Co-Nb-Al compound Co2NbAl [No. 194] / r2SCAN / G: 97 GPa / Young's modulus of elasticity: 245 GPa
Ga2Th2NaGe2N2 [No. 164] / r²SCAN+rVV10 / G: 43 GPa / Young's modulus of elasticity: 105 GPa
barium tin oxide (Ba5Sn2O9) [No. 139] / r2SCAN / G: 53 GPa / Young's modulus of elasticity: 137 GPa
Ta2Au2Al2C [P-3m1] / r2SCAN / G: 70 GPa / Young's modulus of elasticity: 184 GPa
Ta5C3N3 [No. 12] / PBEsol / G: 169 GPa / Young's modulus of elasticity: 422 GPa
niobium oxide (Nb6O) [No. 2] / r2SCAN / G: 65 GPa / Young's modulus of elasticity: 175 GPa
Sc-Mn-Co compound Sc2MnCo3 [No. 166] / r2SCAN / G: 35 GPa / Young's modulus of elasticity: 97 GPa
lithium iron aluminum oxide (LiFeAl4O8) [No. 216] / r²SCAN+U / G: 102 GPa / Young's modulus of elasticity: 260 GPa
Pa3N4Te [No. 166] / r2SCAN / G: 76 GPa / Young's modulus of elasticity: 196 GPa
cesium barium oxide (CsBa4O4) [No. 63] / r²SCAN+rVV10 / G: 11 GPa / Young's modulus of elasticity: 27 GPa
nickel platinum boride (Ni8Pt8B) [No. 139] / r2SCAN / G: 86 GPa / Young's modulus of elasticity: 230 GPa
Sr2LiSiCl [No. 194] / r²SCAN+rVV10 / G: 24 GPa / Young's modulus of elasticity: 58 GPa
Sb2SeS2 [Pnma] / r²SCAN+rVV10 / G: 15.2 GPa / Young's modulus of elasticity: 38.8 GPa
lanthanum silicide (LaSi) [No. 63] / PBEsol / G: 41 GPa / Young's modulus of elasticity: 103 GPa
Y2LiKGe2S6 [No. 148] / r²SCAN+rVV10 / G: 18 GPa / Young's modulus of elasticity: 45 GPa
Al2Cu2SeS3 [No. 5] / r2SCAN / G: 37 GPa / Young's modulus of elasticity: 96 GPa
nickel gallium silicide (Ni4Ga3Si) [No. 146] / r2SCAN / G: 81 GPa / Young's modulus of elasticity: 211 GPa
manganese titanium tin oxide (Mn2Ti3SnO12) [No. 4] / r²SCAN+U / G: 108 GPa / Young's modulus of elasticity: 278 GPa
Ir6Cs3Ge5Si [No. 44] / r2SCAN / G: 28 GPa / Young's modulus of elasticity: 70 GPa
Hg2AgYCaSrO6 [No. 11] / r²SCAN+rVV10 / G: 22 GPa / Young's modulus of elasticity: 58 GPa
W-Os-Rh compound W2OsRh3 [No. 13] / r2SCAN / G: 178 GPa / Young's modulus of elasticity: 454 GPa
HfWSi [Pnma] / r2SCAN / G: 119 GPa / Young's modulus of elasticity: 301 GPa
Ti3GaNdPb2SrO12 [No. 1] / r2SCAN / G: 69 GPa / Young's modulus of elasticity: 178 GPa
AuBO3 [No. 11] / r²SCAN+rVV10 / G: 30 GPa / Young's modulus of elasticity: 77 GPa